Task: estimate the PBE result for Ge1 O4 Si1 in C2, monoclinic (+2.4% (001) biaxial strain).
Answer: calculated minimum vertical band gap 4.342 eV

Task: estimate the r2SCAN+rVV10 result for scandium chloride in R-3, rhombohedral (+4.5% (0001) biaxial strain).
Answer: softest optical mode frequency at q = 0 (negative if unstable) 76.98 cm⁻¹

Q: What does LDA give for B4 Mo1 Nb1 in Pmmm, orthorhombic?
A: The formation energy is -0.55 eV per atom.

Q: What does PBE give for In4P2AsSb in R3m?
A: The cell length a is 4.370 Å, the lattice parameter c is 42.99 Å, the density is 5.030 g cm⁻³ and the average distance from each atom to its closest neighbor is 2.633 Å.